Simulation summary

| Compound | Symmetry | Case | Functional | Remark | Result | observed |
|---|---|---|---|---|---|---|
| F4 Ge1(001) | I4/mmm, no. 139 | - | r²SCAN+rVV10 | - | ionization potential (IP) 11.0 eV | - |
| Bi2 Cs4 Sn1 Te2 Zn1 | C2/m, no. 12 | - | r2SCAN | - | lattice contribution to the thermal conductivity along a at 300 K (Boltzmann transport, r2SCAN functional) 0.22 W/m-K; κ<sub>ph</sub>(300 K) parallel to b from the Peierls–Boltzmann equation at the r²SCAN level 0.65 W/m-K; lattice thermal conductivity along the c axis at 300 K (BTE, r2SCAN) 0.26 W/m-K; r2SCAN BTE mean free path Λ<sub>50</sub> at 50% thermal conductivity accumulation at 300 K 14.8 nm; direction-averaged phonon thermal conductivity of the isotopically pure crystal at 300 K from the Boltzmann transport equation with r2SCAN 0.38 W/m-K; Γ<sub>4ph</sub>/Γ<sub>total</sub> of heat-carrying phonons at 300 K (r2SCAN, BTE) 11.5 % | - |
| rutile SnO2 | P42/mnm | - | r2SCAN | - | formation enthalpy -1.9 eV per atom | formation enthalpy = -580.7 kJ/mol (tetragonal, 298 K) |
| cubic YOF | F-43m | (111) surface | r2SCAN | may be polar | surface energy per unit area 1.2 J m-2 | - |
| Hf1 Lu2 O5 | Cmcm, no. 63 | - | HSE06 | - | computed electronic band gap 5.7 eV | - |
| WMoS4 | P-6m2 | - | r²SCAN+rVV10 | - | theoretical density 6.18 g/cm^3; signed distance to the hull of all other phases (positive above) 8 meV/atom; cohesive energy 5.40 eV per atom | - |
| Gd1 Na1 O6 Ti2 | Cmcm, no. 63 | - | HSE06 | - | computed electronic band gap 3.7 eV | - |
| F6 Na1 Nb3 O5 | C2/c, no. 15 | - | r²SCANh | - | atomic volume 15 A^3/atom | - |
| Sb1 Te4 Y1 | P4/nmm, no. 129 | - | optB86b-vdW | - | formation enthalpy -0.6 eV per atom | - |
| As3 Cs2 Na1 O9 | R3, no. 146 | - | r2SCAN | - | formation enthalpy -1.6 eV per atom | - |
| Cd3 Mg1 S4 | P-43m, no. 215 | temperature: 300 | Boltzmann equation in PET-MAD, on a structure that the potential relaxed and DFT didn't | - | mean lattice thermal conductivity κ<sub>L</sub> at 300 K (BTE, machine learning potential) 8.71 W/m-K; MLIP-BTE lattice thermal conductivity κ<sub>L</sub> in the best-conducting direction at 300 K 8.71 W/m-K; smallest eigenvalue of κ<sub>lat</sub> (ML potential, phonon BTE, T = 300 K) 8.71 W/m-K; lattice thermal conductivity anisotropy ratio κ<sub>max</sub>/κ<sub>min</sub> at 300 K (BTE, machine-learned potential) 1.00; average isotopically pure lattice thermal conductivity at 300 K (BTE, machine-learning potential) 8.94 W/m-K; mean relative phonon linewidth at 300 K (BTE, machine-learning potential) 1.75 % | - |
| Ag1 Ba2 O4 Sc1 | P4/mmm, no. 123 | - | PBEsol, with the gap widened to HSE06's | - | high-frequency dielectric constant with the band gap corrected to the HSE06 value 4.3; static dielectric constant with the band gap corrected to the HSE06 value 22.6 | - |